Simulation summary

compound; case; theory; remark; result
amorphous Ga2O3 (a-Ga2O3); "Ga atom (bonded to 4 O; 1.55 Å from the defect) at an O vacancy (charge +2; the missing O was bonded to 3 Ga; nearest metals Ga at 1.6 Å, Ga at 2.0 Å, Ga at 2.1 Å, Ga at 3.6 Å and Ga at 3.6 Å)"; r2SCAN; "such values missed their lab check; a learned potential made the glass; includes a lasting rearrangement of the glass"; "⁷¹Ga quadrupole coupling constant (C_Q) -18.7 MHz; asymmetry parameter of the nuclear quadrupole interaction 0.56"
amorphous GaZnO_x (Ga/Zn = 5/1); Ga atom (bonded to 5 O at 1.83 to 1.98 Å), defect-free, quenched sample 4; r2SCAN with semicore states; "such values missed their lab check; a learned potential made the glass"; ⁷¹Ga quadrupole coupling constant (C_Q) -7.2 MHz
amorphous InGaO_x (In/Ga = 1/5); "Ga atom (bonded to 4 O; to 5 O without the defect; 2.20 Å from the defect) at an O vacancy holding one H (charge +1; as H on metal; the missing O was bonded to 4 Ga; nearest metals Ga at 1.9 Å, Ga at 2.2 Å, Ga at 2.3 Å, Ga at 2.5 Å and Ga at 3.3 Å)"; LAK on r2SCAN geometries; "such values missed their lab check; a learned potential made the glass"; ⁷¹Ga quadrupole coupling constant (C_Q) 16.0 MHz
amorphous InGaZnO4 quenched at 3 K/ps; "Ga atom (bonded to 4 O; 3.53 Å from the defect) at an O vacancy holding one H (charge -1; as H on metal; the missing O was bonded to 2 In and 2 Zn; nearest metals In at 1.7 Å, Zn at 1.9 Å, In at 2.1 Å, Zn at 2.4 Å and Ga at 3.4 Å)"; LAK on r2SCAN geometries; "such values missed their lab check; a learned potential made the glass; it may ionize in a larger cell; metals trap two of the electrons, and in HSE06 such forms are almost never as stable as charge +1; the sign means little, as η is near 1"; ⁷¹Ga quadrupole coupling constant (C_Q) -30.5 MHz
amorphous GaZnO_x (Ga/Zn = 1/2); "Ga atom (bonded to 4 O; 3.68 Å from the defect) at an O vacancy (charge +2; the missing O was bonded to 1 Ga and 3 Zn; nearest metals Zn at 2.3 Å, Zn at 2.8 Å, Zn at 3.3 Å, Zn at 3.3 Å and Zn at 3.6 Å)"; LAK on r2SCAN geometries; "such values missed their lab check; a learned potential made the glass; includes a lasting rearrangement of the glass"; ⁷¹Ga quadrupole coupling constant (C_Q) -20.8 MHz
In-Ga-Zn oxide (amorphous, 1:2:1 metal atomic ratio); "Ga atom (bonded to 4 O; 3.14 Å from the defect) at interstitial H (charge -1; as H on metal; nearest metals Ga at 1.6 Å, Zn at 2.2 Å, Zn at 2.6 Å, Ga at 3.1 Å and Ga at 3.2 Å)"; LAK on r2SCAN geometries; "such values missed their lab check; a learned potential made the glass; usually not the lowest form at this charge; includes a lasting rearrangement of the glass"; ⁷¹Ga quadrupole coupling constant (C_Q) 12.3 MHz
In-Ga-Zn oxide (amorphous, 2:3:1 metal atomic ratio); "Ga atom (with a share of the trapped electrons; neighbours O at 1.93, 1.97, 2.04 and 2.25 Å; nearest metal Ga at 2.38 Å; 4.48 Å from the defect) at interstitial H (charge -1; as a hydroxyl; nearest metals Ga at 2.1 Å, Ga at 2.3 Å, In at 2.4 Å, Zn at 2.7 Å and Zn at 3.2 Å)"; HSE06 on r2SCAN geometries; "such values missed their lab check; a learned potential made the glass; the structure isn't a minimum in HSE06; metals trap two of the electrons, and in HSE06 such forms are almost never as stable as charge +1"; "⁷¹Ga quadrupole coupling constant (C_Q) -14.3 MHz; asymmetry parameter of the nuclear quadrupole interaction 0.78"
amorphous Ga-Zn oxide (Ga:Zn = 2:1); "Ga atom (bonded to 4 O; 2.82 Å from the defect) at an O vacancy holding two H (charge 0; as two H on metals; the missing O was bonded to 3 Ga; nearest metals Ga at 1.8 Å, Ga at 2.1 Å, Ga at 2.2 Å, Zn at 3.4 Å and Ga at 3.5 Å)"; LAK on r2SCAN geometries; "such values missed their lab check; a learned potential made the glass; the sign means little, as η is near 1"; ⁷¹Ga quadrupole coupling constant (C_Q) 5.3 MHz
amorphous InGaO_x (In/Ga = 1/2); "Ga atom (bonded to 4 O; to 5 O without the defect; 2.52 Å from the defect) at an O vacancy (charge +2; the missing O was bonded to 1 In and 2 Ga; nearest metals In at 2.4 Å, Ga at 2.5 Å, Ga at 2.6 Å, Ga at 2.8 Å and Ga at 3.2 Å)"; r2SCAN; "such values missed their lab check; a learned potential made the glass; includes a lasting rearrangement of the glass"; "⁷¹Ga quadrupole coupling constant (C_Q) 23.9 MHz; asymmetry parameter of the nuclear quadrupole interaction 0.45"
In-Ga-Zn oxide (amorphous, 3:2:1 metal atomic ratio); "Ga atom (bonded to 4 O; 3.86 Å from the defect) at an O vacancy with one H 2.3 Å away (charge -1; as H on metal; the missing O was bonded to 2 In and 2 Ga; the metals nearest to the vacant site are In at 1.8 Å, Ga at 2.2 Å, In at 2.4 Å, Ga at 2.4 Å and In at 2.8 Å)"; LAK on r2SCAN geometries; "such values missed their lab check; a learned potential made the glass; metals trap two of the electrons, and in HSE06 such forms are almost never as stable as charge +1"; ⁷¹Ga quadrupole coupling constant (C_Q) -15.5 MHz
In-Ga-Zn oxide (amorphous, 1:4:1 metal atomic ratio); Ga atom (bonded to 4 O at 1.79 to 1.95 Å), defect-free, quenched sample 7; r2SCAN with semicore states; "such values missed their lab check; a learned potential made the glass"; ⁷¹Ga quadrupole coupling constant (C_Q) 27.1 MHz
amorphous GaZnO_x (Ga/Zn = 1/1); "Ga atom (bonded to 4 O; 3.69 Å from the defect) at an O vacancy holding one H (charge +1; as H on metal; the missing O was bonded to 2 Ga and 1 Zn; nearest metals Ga at 1.8 Å, Zn at 2.0 Å, Ga at 2.8 Å, Ga at 3.5 Å and Ga at 3.6 Å)"; HSE06 on r2SCAN geometries; "such values missed their lab check; a learned potential made the glass; the sign means little, as η is near 1"; ⁷¹Ga quadrupole coupling constant (C_Q) -10.3 MHz
amorphous In-Ga oxide (In:Ga = 2:1); "Ga atom (bonded to 4 O; to 5 O without the defect; 2.07 Å from the defect) at an O vacancy holding one H (charge -1; as H on metal; the missing O was bonded to 3 In and 1 Ga; nearest metals In at 1.9 Å, Ga at 2.1 Å, In at 2.1 Å, In at 2.6 Å and In at 3.3 Å)"; LAK on r2SCAN geometries; "such values missed their lab check; a learned potential made the glass; the structure isn't a minimum in HSE06; it may ionize in a larger cell; metals trap two of the electrons, and in HSE06 such forms are almost never as stable as charge +1"; ⁷¹Ga quadrupole coupling constant (C_Q) 19.8 MHz
amorphous In-Ga oxide (In:Ga = 1:1); "Ga atom (bonded to 5 O; 3.04 Å from the defect) at an O vacancy with one H 2.1 Å away (charge -1; as H on metal; the missing O was bonded to 2 In and 1 Ga; the metals nearest to the vacant site are Ga at 1.6 Å, In at 2.0 Å, In at 2.2 Å, In at 3.7 Å and Ga at 3.7 Å)"; HSE06 on r2SCAN geometries; "such values missed their lab check; a learned potential made the glass; it may ionize in a larger cell; metals trap two of the electrons, and in HSE06 such forms are almost never as stable as charge +1; the sign means little, as η is near 1"; ⁷¹Ga quadrupole coupling constant (C_Q) 10.0 MHz